Simulation summary

[harmonic transition-state theory on optB88-vdW//rev-vdW-DF2] elementary step SiHCl2* + * → SiHCl* + Cl* on tetragonal WSi2(112) with Si termination (remark: the same calculation in rev-vdW-DF2 missed its lab check on barriers; the surface itself rearranges): 200 °C forward rate constant, log10(k/s⁻¹) = 6.0, 300 °C forward rate constant, log10(k/s⁻¹) = 7.1, 400 °C forward rate constant, log10(k/s⁻¹) = 7.9, log10(k_rev/s⁻¹) at 300 °C, per site at unit coverages = 4.1
[harmonic transition-state theory on r2SCAN+rVV10//rev-vdW-DF2] elementary step CCCC_ad → 2 C2_ad on Al-terminated Al3Ta(110) (remark: the same calculation in rev-vdW-DF2 missed its lab check on barriers): 200 °C forward rate constant, log10(k/s⁻¹) = 6.6, 300 °C forward rate constant, log10(k/s⁻¹) = 7.8, 400 °C forward rate constant, log10(k/s⁻¹) = 8.7
[harmonic transition-state theory on optB88-vdW//rev-vdW-DF2] reaction SiH2I2* → SiHI2* + H* on Si-terminated CoSi2(111) precovered with 4.0 (Cp) per nm², supercell area of 1.49 nm² (remark: the same calculation in rev-vdW-DF2 missed its lab check on clean surfaces' barriers): 200 °C forward rate constant, log10(k/s⁻¹) = 3.3, 300 °C forward rate constant, log10(k/s⁻¹) = 5.0, 400 °C forward rate constant, log10(k/s⁻¹) = 6.2, log10 of the reactive sticking probability at 300 °C, assuming no blocking by the layer = -5.7
[harmonic transition-state theory on r2SCAN+rVV10//rev-vdW-DF2] formation of TiCl3* and CH3C(CH2)CH3* from Ti(CH3C(CH2)CH3)Cl3* on the Al-terminated (110) facet of γ-phase TiAl (remark: the same calculation in rev-vdW-DF2 missed its lab check on barriers; the slab's lower magnetic state isn't used): 200 °C forward rate constant, log10(k/s⁻¹) = 9.0, 300 °C forward rate constant, log10(k/s⁻¹) = 9.8, 400 °C forward rate constant, log10(k/s⁻¹) = 10.3
[harmonic transition-state theory on RPBE//rev-vdW-DF2] elementary step N2H4* → NH2NH* + H* on CH2CHCH2-covered Rh(111) with 3.0 preadsorbed CH2CHCH2 per nm², supercell area of 1.01 nm²: 200 °C forward rate constant, log10(k/s⁻¹) = 4.3, 300 °C forward rate constant, log10(k/s⁻¹) = 5.6, 400 °C forward rate constant, log10(k/s⁻¹) = 6.6, log10(k_rev/s⁻¹) at 300 °C, per site at unit coverages = 4.8
[harmonic transition-state theory on rev-vdW-DF2] Al(N(CH3)2)Cp* → Al(N(CH3)2)* + Cp* on Al/Sc-terminated Al3Sc(111) (* = adsorbed) (remark: this method missed its lab check on barriers): 200 °C forward rate constant, log10(k/s⁻¹) = 7.5, 300 °C forward rate constant, log10(k/s⁻¹) = 8.4, 400 °C forward rate constant, log10(k/s⁻¹) = 9.1, log10(k_rev/s⁻¹) at 300 °C, per site at unit coverages = 4.0
[harmonic transition-state theory on rev-vdW-DF2] reaction Ru(Cp)* → Ru(cyclo[CCHCHCHCH])* + H* on Ru(0001) precovered with 3.9 O per nm², supercell area of 1.02 nm² (remark: this method missed its lab check on clean surfaces' barriers): 200 °C forward rate constant, log10(k/s⁻¹) = 3.3, 300 °C forward rate constant, log10(k/s⁻¹) = 4.8, 400 °C forward rate constant, log10(k/s⁻¹) = 5.9, log10(k_rev/s⁻¹) at 300 °C, per site at unit coverages = 9.4
[harmonic transition-state theory on rev-vdW-DF2] surface reaction SiCl3CH3(a) → CH3(a) + SiCl3(a) on Si-terminated MnP-structured RhSi(011) (axes b < a < c) (remark: this method missed its lab check on barriers; a structure isn't fully relaxed): 200 °C forward rate constant, log10(k/s⁻¹) = -6.3, 300 °C forward rate constant, log10(k/s⁻¹) = -2.9, 400 °C forward rate constant, log10(k/s⁻¹) = -0.5, log10(k_rev/s⁻¹) at 300 °C, per site at unit coverages = -11.0, log10 of the reactive sticking probability at 300 °C = -15.2
[harmonic transition-state theory on r2SCAN+rVV10//rev-vdW-DF2] MoO(OH)* → MoO* + OH* on Mo(321) (remark: the same calculation in rev-vdW-DF2 missed its lab check on barriers): 200 °C forward rate constant, log10(k/s⁻¹) = 6.8, 300 °C forward rate constant, log10(k/s⁻¹) = 7.9, 400 °C forward rate constant, log10(k/s⁻¹) = 8.7, log10(k_rev/s⁻¹) at 300 °C, per site at unit coverages = 2.7
[harmonic transition-state theory on r2SCAN+rVV10//rev-vdW-DF2] reaction Ni(Cp)* → Ni(cyclo[CCHCHCHCH])* + H* on Ni-terminated δ-Ni2Si(100) (axes b < a < c) (remark: the same calculation in rev-vdW-DF2 missed its lab check on barriers): 200 °C forward rate constant, log10(k/s⁻¹) = 6.5, 300 °C forward rate constant, log10(k/s⁻¹) = 7.6, 400 °C forward rate constant, log10(k/s⁻¹) = 8.4, log10(k_rev/s⁻¹) at 300 °C, per site at unit coverages = 11.2
[harmonic transition-state theory on optB88-vdW//rev-vdW-DF2] elementary step CH3C(C)C(CH)CH3* → CH3C(C)C(C)CH3* + H* on the Ru/Si-terminated (110) surface of RuSi in the CsCl structure type (remark: the same calculation in rev-vdW-DF2 missed its lab check on barriers): 200 °C forward rate constant, log10(k/s⁻¹) = 9.9, 300 °C forward rate constant, log10(k/s⁻¹) = 10.5, 400 °C forward rate constant, log10(k/s⁻¹) = 10.9, log10(k_rev/s⁻¹) at 300 °C, per site at unit coverages = 9.3
[harmonic transition-state theory on optB88-vdW//rev-vdW-DF2] the reaction TiCpCl2* + Al(CH3)2Cl2* → Ti(CH3)CpCl2* + Al(CH3)Cl2* on Al-terminated Al3Ti(110) (remark: the same calculation in rev-vdW-DF2 missed its lab check on barriers; only an estimate, as no saddle converged; further bonds break past the saddle): log10 of the site-normalized forward rate constant in s⁻¹ at unit coverages, 200 °C = -8.1, log10 of the site-normalized forward rate constant in s⁻¹ at unit coverages, 300 °C = -4.7, log10 of the site-normalized forward rate constant in s⁻¹ at unit coverages, 400 °C = -2.2, log10(k_rev/s⁻¹) at 300 °C, per site at unit coverages = -0.3
[harmonic transition-state theory on rev-vdW-DF2] the reaction CH2CH* → CH2* + CH* on Al/Co-terminated CoAl(110) (remark: this method missed its lab check on barriers): 200 °C forward rate constant, log10(k/s⁻¹) = 0.7, 300 °C forward rate constant, log10(k/s⁻¹) = 2.9, 400 °C forward rate constant, log10(k/s⁻¹) = 4.5, log10(k_rev/s⁻¹) at 300 °C, per site at unit coverages = 2.6
[harmonic transition-state theory on optB88-vdW//rev-vdW-DF2] CH3CNCH(ads) → CH2CNCH(ads) + H(ads) on IrAl(110) with mixed Al/Ir termination (remark: the same calculation in rev-vdW-DF2 missed its lab check on barriers): 200 °C forward rate constant, log10(k/s⁻¹) = 0.5, 300 °C forward rate constant, log10(k/s⁻¹) = 2.5, 400 °C forward rate constant, log10(k/s⁻¹) = 4.0, log10(k_rev/s⁻¹) at 300 °C, per site at unit coverages = 4.8
[harmonic transition-state theory on optB88-vdW//rev-vdW-DF2] ZnF + H → Zn + HF (all species adsorbed on W(110)) (remark: the same calculation in rev-vdW-DF2 missed its lab check on barriers; the saddle is only one stage's, and another may be higher; DFT didn't follow the whole path): log10 of the site-normalized forward rate constant in s⁻¹ at unit coverages, 200 °C = -2.1, log10 of the site-normalized forward rate constant in s⁻¹ at unit coverages, 300 °C = 0.6, log10 of the site-normalized forward rate constant in s⁻¹ at unit coverages, 400 °C = 2.6, log10(k_rev/s⁻¹) at 300 °C, per site at unit coverages = 12.1
[harmonic transition-state theory on optB88-vdW//rev-vdW-DF2] CH3NH2* → CH3* + NH2* on Ni(111) (remark: the same calculation in rev-vdW-DF2 missed its lab check on barriers): 200 °C forward rate constant, log10(k/s⁻¹) = -5.5, 300 °C forward rate constant, log10(k/s⁻¹) = -2.2, 400 °C forward rate constant, log10(k/s⁻¹) = 0.1, log10(k_rev/s⁻¹) at 300 °C, per site at unit coverages = -2.6, log10 of the reactive sticking probability at 300 °C = -9.1
[harmonic transition-state theory on rev-vdW-DF2] dissociation of adsorbed BCl3 into adsorbed BCl2 and Cl on Ir(111) (remark: this method missed its lab check on barriers): 200 °C forward rate constant, log10(k/s⁻¹) = 11.9, 300 °C forward rate constant, log10(k/s⁻¹) = 12.1, 400 °C forward rate constant, log10(k/s⁻¹) = 12.2, log10(k_rev/s⁻¹) at 300 °C, per site at unit coverages = 7.1, log10 of the reactive sticking probability at 300 °C = 0.0
[harmonic transition-state theory on rev-vdW-DF2] reaction Cu(hfac)(vtms)* → Cu(hfac)* + vtms* on Al-terminated θ-CuAl2(001) precovered with 5.5 CH3 per nm², 1.83 nm² cell, hfac: hexafluoroacetylacetonate, vtms: vinyltrimethylsilane, SiC5H12 (remark: this method missed its lab check on clean surfaces' barriers; the surface itself rearranges; the layer rearranges into a higher form than its reference, and a lower one may exist; it may split as it lands; the saddle has no imaginary mode on a rigid slab; may be too fast, as any rise to the separated fragments isn't counted; further bonds break past the saddle): 200 °C forward rate constant, log10(k/s⁻¹) = 2.1, 300 °C forward rate constant, log10(k/s⁻¹) = 4.2, 400 °C forward rate constant, log10(k/s⁻¹) = 5.7
[harmonic transition-state theory on RPBE//rev-vdW-DF2] CH3O* dissociation to HCHO* and H* on C54-phase TiSi2(131) with mixed Si/Ti termination (indexed with a < b < c) (remark: the surface itself rearranges; the barrier may be too low, as DFT didn't follow the whole path): 200 °C forward rate constant, log10(k/s⁻¹) = -5.8, 300 °C forward rate constant, log10(k/s⁻¹) = -2.8, 400 °C forward rate constant, log10(k/s⁻¹) = -0.7, log10(k_rev/s⁻¹) at 300 °C, per site at unit coverages = 4.1
[harmonic transition-state theory on optB88-vdW//rev-vdW-DF2] chlorine abstraction from adsorbed Al(CH3CH(CH2)CH3)2Cl by the aluminum/rhodium-terminated (110) face of RhAl to leave Al(CH3CH(CH2)CH3)2 and Cl on the surface (remark: the same calculation in rev-vdW-DF2 missed its lab check on barriers; an adsorbate has partly split): 200 °C forward rate constant, log10(k/s⁻¹) = 10.1, 300 °C forward rate constant, log10(k/s⁻¹) = 10.6, 400 °C forward rate constant, log10(k/s⁻¹) = 11.0
[harmonic transition-state theory on optB88-vdW//rev-vdW-DF2] CH2CH(ads) → C2H2(ads) + H(ads) on NiAl(110) with mixed Al/Ni termination (remark: the same calculation in rev-vdW-DF2 missed its lab check on barriers): 200 °C forward rate constant, log10(k/s⁻¹) = 7.6, 300 °C forward rate constant, log10(k/s⁻¹) = 8.5, 400 °C forward rate constant, log10(k/s⁻¹) = 9.2, log10(k_rev/s⁻¹) at 300 °C, per site at unit coverages = 5.4
[harmonic transition-state theory on r2SCAN+rVV10//rev-vdW-DF2] surface decomposition of CH3CH2CH3* to CH3CH2CH2* + H* on the Si termination of NiSi2(111) (remark: the same calculation in rev-vdW-DF2 missed its lab check on barriers): 200 °C forward rate constant, log10(k/s⁻¹) = -2.8, 300 °C forward rate constant, log10(k/s⁻¹) = -0.2, 400 °C forward rate constant, log10(k/s⁻¹) = 1.6, log10(k_rev/s⁻¹) at 300 °C, per site at unit coverages = -5.1, log10 of the reactive sticking probability at 300 °C = -13.1
[harmonic transition-state theory on RPBE//rev-vdW-DF2] reaction TaH(Cp)* → TaH* + (Cp)* on Si-terminated TaSi2(10-12): 200 °C forward rate constant, log10(k/s⁻¹) = -18.4, 300 °C forward rate constant, log10(k/s⁻¹) = -12.9, 400 °C forward rate constant, log10(k/s⁻¹) = -9.0
[harmonic transition-state theory on optB88-vdW//rev-vdW-DF2] reaction cyclo[C(CH2CH3)(Si)CHCHCHCH]* → (EtCp)* + Si* on Ni/Si-terminated NiSi(010) (axes b < a < c) (remark: the same calculation in rev-vdW-DF2 missed its lab check on barriers): 200 °C forward rate constant, log10(k/s⁻¹) = 8.4, 300 °C forward rate constant, log10(k/s⁻¹) = 9.3, 400 °C forward rate constant, log10(k/s⁻¹) = 10.0, log10(k_rev/s⁻¹) at 300 °C, per site at unit coverages = 5.6